Computed values

1. Al3Hf (I4/mmm), 0.2 at.% excess Al, D022 structure: r²SCAN + dilute-defect thermodynamics (remark: this method missed its lab check on diffusion in compounds) Q_eff(V_Al, ⟂ c, 300 °C) = E_f + E_m 3.99 eV, Q_eff(V_Hf, ⟂ c, 300 °C) = E_f + E_m 3.40 eV, Arrhenius activation energy of D_⊥c for the Al antisite-vacancy pair at 300 °C, including defect formation and migration 3.25 eV, Arrhenius activation energy of D_⊥c for the Hf antisite-vacancy pair at 300 °C, including defect formation and migration 7.21 eV, effective activation energy for divacancy-mediated diffusion in the basal plane at 300 °C (formation + migration) 4.27 eV, effective activation energy of diffusion perpendicular to the c axis at 300 °C, Al interstitial mechanism, formation and migration included 1.57 eV